1. clean Ru(0001) surface, reaction [C6H15O3Si]* + Hf(OtBu)4 → OtBu* + [C6H15O3Si]Hf(OtBu)3* (Hf(OtBu)4 = tetrakis(tert-butoxo)hafnium) at a full inhibitor layer of trimethoxy(propyl)silane (bound by Si(nPr)(OMe)3 → SiC6H15O3* + ½ H2; 1.9 per nm²), less one molecule per cell,, 1.57 nm² cell: optB88-vdW//r²SCAN+rVV10 (remark: not checked against measurements; other bonds change too) ΔE$_{r}$ for forming the adsorbed products from the non-interacting reactants -1.78 eV
2. elementary step *OH → *H + *O on the Si-terminated (110) surface of Mo$_{3}$Si: harmonic transition-state theory on optB88-vdW//rev-vdW-DF2 (remark: the same calculation in rev-vdW-DF2 missed its lab check on barriers) decadic logarithm of the forward rate coefficient in s⁻¹ at 200 °C 2.8, decadic logarithm of the forward rate coefficient in s⁻¹ at 300 °C 4.5, decadic logarithm of the forward rate coefficient in s⁻¹ at 400 °C 5.7, base-10 logarithm of the per-site reverse rate constant in s⁻¹ at 300 °C and unit coverages 5.5
3. reaction Rh(cod)(Cp)* → Rh(cod)* + (Cp)* on Rh(111) precovered with 3.8 NH per nm², 1.57 nm² cell, cod: 1,5-cyclooctadiene: RPBE//rev-vdW-DF2 (remark: any barrier to entering the layer is left out; only an estimate, as no saddle converged) transition-state energy relative to the gas-phase reactant 1.42 eV
4. (101) surface of α-cristobalite SiO$_{2}$ with a single-silanol density of 4.9 nm⁻², O atom (in C6H17HfN2O2; bonded to O and Hf) of the adsorbed product of the step O-Hf(NEtMe)3* + H2O2 → O-Hf(NEtMe)2(OOH)* + HNEtMe (earlier: Hf(NEtMe)4 binds at O-H and loses NEtMe as HNEtMe), coverage 0.61 per nm²: r²SCAN on r²SCAN+rVV10 geometries (remark: the product may have lower forms; less sure, as electrons probably drifted into a level that the hole pulls down) final-state partial charge on O from Bader analysis, including the charge of the core hole -0.34 e, extra electrons in the adsorbate's Bader volumes with the core hole relative to the ground state (overestimate of charge transfer) 0.16
5. monoclinic P21/c HfO$_{2}$ doped with 6.25% Ti on the cation sites, clamped to the polar phase's (111) plane at +1% biaxial strain, in its own lowest orientation, one quasi-random Hf30Ti2O64 cell: r²SCAN+rVV10 (remark: not checked against measurements; the monoclinic phase is strongly distorted) energy difference from the polar Pca2_1 film, E − E$_{film}$(Pca2_1) 38.7 meV per formula unit
6. RbAgF$_{3}$ (I4/mcm), r2SCAN structure: DFT-PBEsol a-axis ρ₀λ figure of merit in the constant-mean-free-path approximation 41.9 ×10⁻¹⁶ Ω m², ρ₀λ product along c (constant mean free path approximation) 22.4 ×10⁻¹⁶ Ω m², resistivity scaling figure of merit ρλ (constant-λ approximation, from orientation-averaged σ) 32.5 ×10⁻¹⁶ Ω m²
7. the gas-phase reaction Zr(NCO)(NMe2)3 → Zr(NMe2)3 + NCO: r²SCAN-D4//PBE0-D3(BJ) (remark: not checked against measurements) ΔH$_{diss}$(298 K) of the bond 512.3 kJ mol⁻¹
8. added Ti atom in a-WSi$_{2}$, relaxed from the largest voids, mean over sites: DFT-r2SCAN (remark: not checked against measurements; a learned potential made the glass) solution energy with respect to elemental bulk Ti -1.22 eV
9. single H$_{2}$ molecule in an interstitial position in amorphous 1:5 Ga-Zn oxide, mean over sites beside voids: r²SCAN + transition-state theory (remark: a learned potential made the glass; not checked against measurements) log10 of the lowest-barrier reaction rate (per second) from H$_{2}$ to metal-bound H and hydroxyl at 100 °C in charge state 0 5.6, log10 of the lowest-barrier reaction rate (per second) from H$_{2}$ to metal-bound H and hydroxyl at 250 °C in charge state 0 7.4, log10 of the lowest-barrier reaction rate (per second) from H$_{2}$ to metal-bound H and hydroxyl at 400 °C in charge state 0 8.4
10. a-InGaZnO$_{4}$ (cooling rate 270 K/ps), O atom (bonded to 1 In, 1 Ga and 1 Zn; to 2 In, 1 Ga and 1 Zn without the defect; 3.99 Å from the defect) at an O vacancy holding two H (charge +2; as one H on metal and a hydroxyl; the missing O was bonded to 2 Ga and 1 Zn; nearest metals Ga at 1.8 Å, Zn at 1.9 Å, Ga at 2.4 Å, In at 2.8 Å and Zn at 3.6 Å): DFT-r2SCAN (remark: such values missed their lab check; a learned potential made the glass; includes a lasting rearrangement of the glass) oxygen-17 quadrupolar coupling C_Q 4.06 MHz, asymmetry parameter η of the electric field gradient tensor 0.46
11. amorphous Zr$_{2}$Al$_{2}$O$_{7}$ network, reaction Al-O + NH3 → Al-NH2 + H-O of one molecule with one Al-O bond, mean over 3 typical bonds: rev-vdW-DF2 on r²SCAN+rVV10 geometries (remark: barely checked against measurements; a learned potential made the glass; probably about 0.2 eV too low, to judge by coupled cluster on molecules; the search is unsure in glasses with a metal; at some sites the attacked bond doesn't fully break; at some sites it includes a lasting rearrangement of the glass) E$_{TS}$ (vs. free gas + empty glass) 2.79 eV
12. non-crystalline In–Ga–Zn oxide with [In]:[Ga]:[Zn] = 1:2:1, Ga atom (bonded to 4 O at 1.84 to 1.89 Å), defect-free, quenched sample 2: HSE06 on r²SCAN geometries (remark: such values missed their lab check; a learned potential made the glass) ⁷¹Ga quadrupole coupling C_Q (eQV_zz/h) 13.7 MHz
13. an extra Mo atom in amorphous Ni50Ta50, relaxed from the largest voids, mean over sites: RPBE on r²SCAN geometries (remark: the same calculation in r2SCAN missed its lab check; a learned potential made the glass; single hops understate the barrier to diffusion) minimum migration energy for one hop 1.31 eV
14. Cl-terminated (-111) surface of monoclinic HfO$_{2}$ with 9.2 Cl atoms per nm², reaction Hf(C2H5)3* + Cl* → Hf vacancy + HfCl(C2H5)3(g) at a top Hf atom (originally bonded to 4 O and 3 Cl), 1.31 nm² cell: ωB97M-V//r²SCAN+rVV10 (remark: not checked against measurements; includes the strain of a crowded layer; may include a rearrangement of the surface) energy required for desorption of the etch product 1.82 eV
15. gaseous SeCl(NHtBu): PBE0-D3(BJ) interatomic distance between the central selenium atom and the chlorine atom of the ligand 2.229 Å, interatomic distance between the central selenium atom and the nitrogen atom of the ligand 1.769 Å, q(Se) of the central atom, IAO 0.42 e, atoms-in-molecules (AIM) charge of the central Se atom 0.71 e
16. gaseous hexafluorobutadiene (C4F6), C atom (bonded to 2 C and F; one of 2 alike), isolated molecule: r²SCAN+rVV10 d$_{min}$(C–C) 1.33 Å, maximum bond distance r$_{max}$(C–C) 1.44 Å, r(C-F) 1.35 Å